{"compound": "ZrHfSrBaO₆", "space_group": "P4₂/m", "method": "PBEsol", "cell volume per atom [Å³/atom]": 14}
{"compound": "PdPtNi2", "space_group": "P2/m", "method": "PBEsol", "cell volume per atom [Å³/atom]": 13}